According to r2SCAN, Ni6IrPd (space group No. 123) has a magnitude of the spin contribution to the nickel magnetic moment in the presence of SOC of 0.92 μB, a magnitude of the spin contribution to the iridium magnetic moment in the presence of SOC of 0.86 μB, a magnitude of the spin contribution to the palladium magnetic moment in the presence of SOC of 0.24 μB and a total spin magnetization with SOC of 6.22 μB per formula unit.

According to HSE06, Ga4SnTe7 (space group No. 31) has a calculated direct gap Eg^dir of 1.57 eV, a calculated SOC-corrected band gap of 1.41 eV and a calculated minimum vertical band gap in the presence of SOC of 1.55 eV.

At the r2SCAN level, CrPaS4 (space group No. 15) shows a volume per atom of 23.1 Å3/atom.

At the r2SCAN level, Li2La3CmSb2O12 (space group No. 1) shows an electron effective mass m* of 1.70 m₀.

According to r2SCAN, Fe2NiAl4 (space group No. 139) has an incompressibility of 124 GPa.

At the r2SCAN level, VMnAs (space group No. 62) shows a V magnetic moment of -2.06 μB, a Mn magnetic moment of 3.21 μB and an As magnetic moment of 0.03 μB.

According to r2SCAN, BaCoN (space group No. 62) has a b-axis electron effective mass of 0.22 m₀, an electron effective mass along a of 0.53 m₀ and a c-axis electron effective mass of 0.57 m₀.

At the r2SCAN+rVV10 level, C10H14MnO9 (space group P-1) shows a per-atom electron population of the occupied Mn(3d) states of 5.2, a centroid of the occupied Mn 3d PDOS (E_VBM = 0) of -1.88 eV, a per-atom electron population of the occupied H(1s) states of 0.5, a centroid of the occupied H 1s PDOS (E_VBM = 0) of -7.62 eV, a per-atom electron population of the occupied C(2p) states of 2.5 and a centroid of the occupied C 2p PDOS (E_VBM = 0) of -6.51 eV.

At the r2SCAN+U+rVV10 level, Fe2NbBr8 (space group C2/m) shows an E above hull of 126 meV/atom and a mass density of 4.29 g/cc.

At the r2SCAN level, Pd7Pt2Ga2 (space group No. 44) shows a reflectance at 450 nm of 58 %, a reflectance at 550 nm of 64 %, a reflectance at 633 nm of 66 % and a reflectance at 650 nm of 67 %.

At the HSE06 level, Rb2TiI4Br2 (space group C2/m) shows a calculated direct gap Eg^dir of 1.94 eV, a calculated SOC-corrected band gap of 1.74 eV and a calculated minimum vertical band gap in the presence of SOC of 1.76 eV.

At the r2SCAN+rVV10 level, C18H14N2 (space group No. 7) shows an E above hull of 149 meV/atom, an E_coh of 5.34 eV per atom and a mass density of 1.32 g/cc.